Calculated properties

According to r²SCAN, tetragonal LiAg2PS4 (I-4) has an electron effective mass of 0.36 m_e.

At the r2SCAN+rVV10 level, monoclinic Cs2Li2SnBr6 (C2/m) shows an electron effective mass of 0.70 m_e.

At the r2SCAN+U level, orthorhombic CsTlNiF6 (Imma) shows an electron effective mass of 0.87 m_e.

According to r2SCAN+U, vanadomalayaite (CaVSiO5) has an electron effective mass of 2.00 m_e.